DFT results

crystal, symmetry, theory, Debye characteristic temperature from elastic data [K]
rhombohedral PdSnTe2, "R-3m, No. 166", GGA-PBEsol, 224.8